{"compound": "rhombohedral Co₃Cu₃Sn₂", "space_group": "R3m", "method": "PBE", "formation energy [eV per atom]": 0.1}
{"compound": "cubic cuprous oxide (Cu₂O)", "space_group": "Pn3̄m", "system": "-1.2% biaxial strain in the (001) plane", "method": "HSE03", "calculated smallest direct gap [eV]": 1.811, "expt.": "unstrained Cu2O (Pn-3m): band gap = 2.0 eV (0 K)"}
{"compound": "monoclinic SnSiO₄", "space_group": "C2", "system": "-2% uniaxial strain along [100]", "method": "PBE", "lattice constant a [Å]": 5.213, "lattice constant b [Å]": 9.482, "lattice constant c [Å]": 8.977, "density [g/cm³]": 3.156, "mean distance to the nearest neighbour [Å]": 1.709, "shortest distance from Si to its first shell of neighbours [Å]": 1.622}
{"compound": "monoclinic Ge₃Sc₂Se₃Te₃", "space_group": "C2/m", "method": "SevenNet-l3i5 (machine-learned potential)", "remark": "without LO-TO splitting", "highest zone-center phonon [cm⁻¹]": 183}
{"compound": "tetragonal YPtGa₃", "space_group": "I4̄m2", "method": "PBE", "volume [Å³ per atom]": 19}
{"compound": "BiSb5Se3Te6", "system": "sheet", "method": "PBEsol", "electron effective mass [electron masses]": 0.09}
{"compound": "monoclinic Ta₂Nb₃N₅", "space_group": "C2/m", "system": "at 2 GPa", "method": "r2SCAN", "density of states within about 0.2 eV of the Fermi level [states/eV per atom]": 0.378}
{"compound": "orthorhombic ZnCrTe₂", "space_group": "Pmmm", "method": "PBEsol", "remark": "not the ground state", "formation energy [eV per atom]": 0.0}
{"compound": "Mg2ZnO3", "space_group": "C2/m", "system": "-3% biaxial strain in the (001) plane, other dimensions held", "method": "PBE+D3", "calculated band gap [eV]": 3.1}
{"compound": "hexagonal HfZrCN", "space_group": "P6̄m2", "system": "-2% biaxial strain in the (0001) plane", "method": "AM05", "density of states at the Fermi level [states/eV per atom]": 0.246, "energy relative to the unstrained cell [meV/atom]": 18.44, "mean in-plane stress, positive in tension [GPa]": -12.49}
{"compound": "Zn2SSe", "space_group": "P3m1", "method": "RPBE", "remark": "without LO-TO splitting", "highest zone-center phonon [cm⁻¹]": 272}
{"compound": "trigonal Ga₄PAsSb₂", "space_group": "P3m1", "method": "PBE", "formation energy [eV per atom]": -0.2}
{"compound": "LiC", "space_group": "Immm", "method": "PBEsol+D3(BJ)", "calculated smallest direct gap [eV]": 3.450}
{"compound": "hexagonal MgCuO₂", "space_group": "P6̄m2", "system": "P3m1 order with 50% unlike pairs", "method": "PBEsol", "density of states within about 0.4 eV of the Fermi level [states/eV per atom]": 0.418, "energy relative to the P3m1 order with 25% unlike pairs [meV/atom]": -90.65}
{"compound": "3R-MoSSe", "space_group": "R3m", "method": "LDA", "formation energy [eV per atom]": -0.9}
{"compound": "tetragonal HoAgTe₂", "space_group": "I4₁/amd", "method": "MACE-MPA-0 (machine-learned potential)", "formation energy [eV per atom]": -0.9}
{"compound": "hexagonal ZnSnSeTe", "space_group": "P6̄m2", "method": "r²SCAN+rVV10", "calculated band gap [eV]": 0.5}
{"compound": "tetragonal Al₄AsSb₃", "space_group": "I4̄2m", "method": "SCAN", "bulk modulus [GPa]": 61}
{"compound": "MoSeO4", "space_group": "P2/m", "system": "at 5 GPa", "method": "PBEsol", "longest distance from Se to its first shell of neighbours [Å]": 2.072, "change in volume [%]": -2.429}
{"compound": "TiMoTe4", "space_group": "P-6m2", "system": "+1% uniaxial strain along [1-100]", "method": "rev-vdW-DF2", "volume [Å³ per atom]": 26}
{"compound": "monoclinic HfZrGe₂O₈", "space_group": "C2/m", "system": "+1% uniaxial strain along [010]", "method": "MACE-MPA-0 (machine-learned potential)", "energy relative to the unstrained cell [meV/atom]": 0.985, "uniaxial stress, positive in tension [GPa]": 2.753}
{"compound": "orthorhombic calcium magnesium silicide (CaMgSi)", "space_group": "Pnma", "system": "+0.8% uniaxial strain along [001]", "method": "PBE", "lowest optical phonon at the zone centre (negative if imaginary) [cm⁻¹]": 119.3}
{"compound": "rhombohedral ScBiFe₂O₆", "space_group": "R3", "system": "spins ferromagnetic", "method": "PBEsol", "largest spin moment on one atom [μB]": 3.961}
{"compound": "monoclinic Ga₆AlSb₇", "space_group": "Cm", "method": "PET-OMat-S (machine-learned potential)", "remark": "without LO-TO splitting", "highest zone-center phonon [cm⁻¹]": 309}
{"compound": "tetragonal Ag₂PdH₄", "space_group": "I4/mmm", "method": "PBE", "formation energy [eV per atom]": 0.2}
{"compound": "Pb3Ge", "space_group": "C2/m", "method": "SevenNet-0 (machine-learned potential)", "remark": "without LO-TO splitting", "highest zone-center phonon [cm⁻¹]": 141}
{"compound": "orthorhombic BaPbTi₂O₆", "space_group": "Amm2", "method": "PBEsol", "remark": "doubtful", "hole mass (harmonic mean over directions) [m_e]": 0.919}
{"compound": "monoclinic GeSi₂N₄", "space_group": "Pm", "system": "+1% biaxial strain in the (100) plane, other dimensions held", "method": "vdW-DF2", "calculated band gap [eV]": 3.5}
{"compound": "orthorhombic Pb₂Zr₂N₃F₃", "space_group": "Pmmm", "method": "PBE", "formation energy [eV per atom]": -1.5}
{"compound": "CsFeInF6", "space_group": "Imma", "method": "r2SCAN", "calculated gap between filled and empty bands at the mesh's k-points, which can be wider than the band gap (0 if under 0.1 eV) [eV]": 0.39}
{"compound": "rhombohedral Zn₅S₄Se", "space_group": "R3m", "method": "PBEsol", "volume [Å³ per atom]": 20}
{"compound": "monoclinic AlBiFe₂O₆", "space_group": "C2/m", "method": "PBEsol", "remark": "not the ground state", "volume [Å³ per atom]": 12}